Y2PdAl (Amm2) by PET-OMat-S (machine-learned potential) -> volume 23.8 Å³/atom